DFT results

According to r²SCAN+rVV10 with HSE06 band edges, Ir on Al's site in AlSb [F-43m] (remark: such peaks were too low in GaN) has an Eem (radiative h⁺ capture, initial charge -1) of 0.92 eV. At the r²SCAN with HSE06 band edges level, molybdenum on the gallium site in cubic ordered Ga0.75Al0.25P [#215] (alloy with an ordered atomic arrangement) (remark: such peaks were too low in GaN) shows an emission peak energy for radiative electron capture in charge state +1 of 1.09 eV. According to r²SCAN with HSE06 band edges, lead on the carbon site in orthorhombic Si2CN4 [#41] (remark: such peaks were too low in GaN) has an emission peak energy for radiative electron capture in charge state 0 of 1.45 eV. According to r²SCAN with HSE06 band edges, B on P's site in InAlP2 [P-4m2] (remark: such peaks were too low in GaN) has an emission peak energy for radiative electron capture in charge state -1 of 0.91 eV. At the r²SCAN with HSE06 band edges level, copper on the hafnium site in zircon-type HfSiO4 (remark: an unsure finite-size correction; such peaks were too low in GaN; this method missed its lab check on levels) shows an Eem (radiative h⁺ capture, initial charge -3) of 4.24 eV. According to r²SCAN with HSE06 band edges + a polaron self-interaction correction, scandium on the hafnium site in ordered Hf0.5Zr0.5O2 [#4] (alloy with an ordered atomic arrangement) (remark: a charge may not be stable; such peaks were too low in GaN; this method missed its lab check on levels) has an emission peak energy for radiative electron capture in charge state 0 of 3.68 eV. According to r²SCAN with HSE06 band edges, rhenium on the aluminum site in cubic ordered Ga0.25Al0.75P [#215] (alloy with an ordered atomic arrangement) (remark: such peaks were too low in GaN) has an emission peak energy for radiative electron capture in charge state +1 of 1.25 eV. According to r²SCAN with HSE06 band edges, potassium on the germanium site in zincblende Ge0.5Si0.5 (remark: not converged with the cell's size; such peaks were too low in GaN) has an Eem (radiative h⁺ capture, initial charge -1) of 0.64 eV. At the r²SCAN with HSE06 band edges level, interstitial Ru in rhombohedral LaAlO3 [R-3c] (remark: a lower state may be missing; such peaks were too low in GaN) shows an Eem (radiative h⁺ capture, initial charge 0) of 2.01 eV. According to r²SCAN with HSE06 band edges, bismuth on the indium site in cubic ordered In0.25Al0.75As [#215] (alloy with an ordered atomic arrangement) (remark: such peaks were too low in GaN) has an emission peak energy for radiative electron capture in charge state +1 of 1.00 eV. At the r²SCAN with HSE06 band edges level, vanadium on the zinc site in cubic ordered Mg0.25Zn0.75Se [#215] (alloy with an ordered atomic arrangement) (remark: such peaks were too low in GaN; this method missed its lab check on levels) shows an Eem (radiative h⁺ capture, initial charge 0) of 1.18 eV. At the r²SCAN with HSE06 band edges level, vanadium (V, which isn't a vacancy) on Cd's site in zinc-blende CdS [F-43m] (remark: a charge may not be stable; such peaks were too low in GaN; this method missed its lab check on levels) shows an emission peak energy for radiative electron capture in charge state +2 of 1.52 eV. At the r²SCAN with HSE06 band edges level, palladium at an interstitial site in tetragonal GeO2 (remark: a lower state may be missing; an unsure finite-size correction; such peaks were too low in GaN) shows an emission peak energy for radiative electron capture in charge state +3 of 0.85 eV. At the r²SCAN with HSE06 band edges level, gold at an interstitial site in monoclinic ordered Ga0.125Al0.875N [#8] (alloy with an ordered atomic arrangement) (remark: a lower state may be missing; not converged with the cell's size; a charge may not be stable; such peaks were too low in GaN) shows an Eem (radiative h⁺ capture, initial charge 0) of 3.14 eV. At the r²SCAN+rVV10 with HSE06 band edges level, silicon on the antimony site in stibnite (Sb2S3) (at the 4c position, 5 × S at ⟨d⟩ = 2.70 Å) (remark: such peaks were too low in GaN; this method missed its lab check on levels) shows an Eem (radiative h⁺ capture, initial charge -1) of 0.56 eV. According to r²SCAN+rVV10 with HSE06 band edges, fluorine on the tellurium site in zincblende CdTe [#216] (remark: such peaks were too low in GaN; this method missed its lab check on levels) has an Eem (radiative h⁺ capture, initial charge -1) of 0.44 eV. According to r²SCAN with HSE06 band edges, iron on the yttrium site in rhombohedral YOF [#166] (remark: such peaks were too low in GaN; this method missed its lab check on levels) has an Eem (radiative h⁺ capture, initial charge -1) of 2.75 eV. According to r²SCAN with HSE06 band edges, ruthenium at an interstitial site in cubic Sc2O3 (remark: a lower state may be missing; such peaks were too low in GaN) has an Eem (radiative h⁺ capture, initial charge +1) of 2.53 eV. At the r²SCAN with HSE06 band edges level, bromine on the antimony site in cubic ordered AlSb0.125As0.875 [#216] (alloy with an ordered atomic arrangement) (remark: such peaks were too low in GaN) shows an Eem (radiative h⁺ capture, initial charge 0) of 1.08 eV. According to r²SCAN+rVV10 with HSE06 band edges, phosphorus on the zinc site in tetragonal ordered Mg0.5Zn0.5Se [#115] (alloy with an ordered atomic arrangement) (remark: such peaks were too low in GaN) has an Eem (radiative h⁺ capture, initial charge 0) of 0.74 eV. At the r²SCAN with HSE06 band edges level, iron at an interstitial site in CuAu-ordered Ga0.5Al0.5As [#115] (alloy with an ordered atomic arrangement) (remark: a lower state may be missing; such peaks were too low in GaN) shows an Eem (radiative h⁺ capture, initial charge 0) of 0.91 eV. At the r²SCAN with HSE06 band edges level, palladium on the indium site in monoclinic ordered In0.125Al0.875N [#8] (alloy with an ordered atomic arrangement) (remark: such peaks were too low in GaN) shows an Eem (radiative h⁺ capture, initial charge -1) of 2.26 eV. According to r²SCAN+rVV10 with HSE06 band edges, copper on the molybdenum site in 2H-MoSe2 (remark: such peaks were too low in GaN; this method missed its lab check on levels) has an emission peak energy for radiative electron capture in charge state 0 of 0.82 eV. At the r²SCAN+rVV10 with HSE06 band edges level, platinum on the molybdenum site in 3R-MoS2 (remark: such peaks were too low in GaN) shows an emission peak energy for radiative electron capture in charge state 0 of 0.70 eV.